First-principles data

amorphous Si2N2O, reaction Si-N + H2O → Si-OH + H-N of one molecule with one Si-N bond, at one 1.75 Å bond picked as typical, with the attacked Si bonded to 1 O and 3 N, and the leaving N to 3 Si at angles of 87° and 134° to the bond, at the transition state by r2SCAN+rVV10 (remark: a learned potential made the glass; the attacked bond doesn't fully break) => imaginary-mode wavenumber with the rest of the host held rigid 1458 cm-1, separation between the Si under attack and the departing N 1.92 Å, Si–O distance (attacked atom to the molecule's O) 1.84 Å, distance d(O–H) between the molecule's O and the H being transferred 1.27 Å, interatomic distance between the departing N and the migrating H 1.31 Å
amorphous InGaZnO4 (cooled at 3 K/ps), Ga atom (bonded to 5 O at 1.83 to 2.06 Å), defect-free, quenched sample 4 by HSE06 on r2SCAN geometries (remark: such values missed their lab check; a learned potential made the glass) => C_Q (e²qQ/h) of ⁷¹Ga 21.8 MHz